ZnZrF6 (zinc hexafluorozirconate) [P-31c], constrained to the ZnTiF6 lattice
functional: SevenNet-0 (machine-learned potential)
shear modulus (Hill average): 23.79 GPa
Young's modulus (Hill average): 60.36 GPa
elastic constant C11: 61.29 GPa
elastic constant C12: 25.97 GPa
elastic constant C13: 34.94 GPa
elastic constant C33: 86.30 GPa

PtCu6 [R-3], on the lattice of NiCu6
functional: PET-OMat-S (machine-learned potential)
shear modulus (Hill average): 62.59 GPa
Young's modulus (Hill average): 171.6 GPa
elastic constant C11: 331.1 GPa
elastic constant C12: 175.9 GPa
elastic constant C13: 153.7 GPa
elastic constant C33: 358.1 GPa

LiYTi2O6 [R3]
functional: SevenNet-l3i5 (machine-learned potential)
shear modulus (Hill average): 33.58 GPa
Young's modulus (Hill average): 91.70 GPa
elastic constant C11: 219.5 GPa
elastic constant C12: 100.2 GPa
elastic constant C13: 59.87 GPa
elastic constant C33: 165.2 GPa

HfNb6P4 [P-6m2]
functional: MACE-MPA-0 (machine-learned potential)
remark: doubtful: the cell is unstable against strain in DFT
shear modulus (Hill average): 76.48 GPa
Young's modulus (Hill average): 205.8 GPa
elastic constant C11: 305.2 GPa
elastic constant C12: 182.3 GPa
elastic constant C13: 168.5 GPa
elastic constant C33: 346.3 GPa

HfRuNi4 [F-43m]
functional: PET-OMat-S (machine-learned potential)
shear modulus (Hill average): 94.65 GPa
Young's modulus (Hill average): 245.1 GPa
elastic constant C11: 313.4 GPa
elastic constant C12: 142.2 GPa
elastic constant C44: 101.2 GPa
Poisson's ratio (Hill average): 0.295

CaYAu2Sn2 [P-3m1]
functional: PET-MAD-S 1.6 (machine-learned potential)
shear modulus (Hill average): 29.17 GPa
Young's modulus (Hill average): 74.93 GPa
elastic constant C11: 141.5 GPa
elastic constant C12: 59.40 GPa
elastic constant C13: 40.55 GPa
elastic constant C33: 48.84 GPa

C2H8Cl2N4Te2Zn [P-1]
functional: MACE-MPA-0+D3(BJ) (machine-learned potential)
shear modulus (Hill average): 5.37 GPa
Young's modulus (Hill average): 14.12 GPa
Poisson's ratio (Hill average): 0.315

ScHfBi [I4/mmm]
functional: PET-OMAD-S (machine-learned potential)
shear modulus (Hill average): 34.96 GPa
Young's modulus (Hill average): 91.60 GPa
elastic constant C11: 113.4 GPa
elastic constant C12: 73.12 GPa
elastic constant C13: 50.41 GPa
elastic constant C33: 150.1 GPa